Calculated properties

compound & system & functional & remark & surface excess stress per side of the slab, parallel to the 5.04 Å cell axis (negative if compressive) [N/m] & half the slab's total excess 2D stress perpendicular to the 5.04 Å lattice vector (tensile positive) [N/m] & magnitude of the excess shear stress per face along the 5.04 Å cell edge [N/m] \\
\hline
free-standing (001) slab of polar orthorhombic (Pca21) Hf$_{0.5}$Zr$_{0.5}$O$_2$ with 6 cation layers & polar axis c, Hf and Zr in alternate planes, with 1 × (O added as a peroxide) on each face per 26 Å² cell, faces named by its polarization as cut & r2SCAN+rVV10 & not checked against measurements; the film left that phase as it relaxed, and what it became depends on the search & -0.06 & 5.85 & 5.21 \\